At the DFT-r2SCAN level, cleavage fracture along a (111) sheet of O_i defects in aluminium [Fm-3m] (3.63 O per nm² or 1 per 4 primitive cells of the plane, neutral cell, cut between atomic planes 2.30 Å apart, with O on the relaxed surface after cleaving) shows a QTAIM atomic charge q(O) of -1.77 e, a shortest O-Al interatomic distance of 1.84 angstrom and a height h_O above the highest host surface atom of 0.76 angstrom.